DFT results

Co₃AgCu₃ (Imm2) | PBEsol+DMFT | highest long-lived on-site d-electron moment in the paramagnetic (PM) phase 1.216 Bohr magnetons | max. instantaneous d moment 1.683 Bohr magnetons | m*/m_band 3.033
rhenium ditelluride (ReTe₂) (P-3m1) | rev-vdW-DF2 | formation energy per atom 0.3 eV per atom